* the gas-phase reaction SiCl3CH2CHCH2 → CH2CHCH2Cl + SiCl2: transition-state theory on ωB97M-V//PBE0-D3(BJ) with Lindemann falloff (remark: this method missed its lab check on main-group rates) common logarithm of the gas-phase rate coefficient in s⁻¹ at 300 °C, N2 pressure 100 Pa -17.6
* C penetration into Al3Sc(111) (Al/Sc termination), 1.1 C nm⁻², initial state: lowest-energy site ≤ 2.15 Å deep, final state: lowest-energy site 2.15–4.3 Å deep: BEEF-vdW + harmonic transition-state theory on rescaled rev-vdW-DF2 geometries and vibrations (remark: not checked against measurements) base-10 logarithm of the rate constant in s⁻¹ at 200 °C -7.9, base-10 logarithm of the rate constant in s⁻¹ at 300 °C -4.2, base-10 logarithm of the rate constant in s⁻¹ at 400 °C -1.6
* gas-phase reaction Al(CH3CH(CH2)CH3)2(N(CH3)2) → Al(CH3CH(CH2)CH3)(N(CH3)2)(CH3) + CH3CHCH2: transition-state theory on PBE0-D3(BJ) with Lindemann falloff (remark: the same calculation in ωB97M-V missed its lab check on main-group rates) common logarithm of the gas-phase rate coefficient in s⁻¹ at 300 °C, N2 pressure 100 Pa -2.7
* hydrogen in-diffusion at Ru(0001), the most weakly bound atom of an adsorbed layer of 10.5 H atoms/nm² (6 per cell), with the others left on the surface, from its most stable site on the surface to that up to 2.15 Å deep, no tunneling: r2SCAN+rVV10 + harmonic transition-state theory on rescaled rev-vdW-DF2 geometries and vibrations (remark: not checked against measurements; metastable, as a structure with another adatom moved lies lower; rough, as the saddle is mainly a motion of other atoms; the saddle leads to a state with another adatom moved) base-10 logarithm of the rate constant in s⁻¹ at 200 °C 3.0, base-10 logarithm of the rate constant in s⁻¹ at 300 °C 4.8, base-10 logarithm of the rate constant in s⁻¹ at 400 °C 6.1